Calculated properties

At the optPBE-vdW level, CaMgIn2 in Fm-3m shows a lowest optical phonon at the zone centre (negative if imaginary) of 79.86 cm⁻¹.